{"formula": "MgMn2P2O8F2", "sg": "No. 1", "xc": "r2SCAN+U", "ΔE_f [eV atom⁻¹]": -2.57}
{"formula": "SrMg11Au", "sg": "C2/m", "xc": "r2SCAN", "ε_1 at 633 nm": -21, "imaginary permittivity ε″ at 633 nm": 16}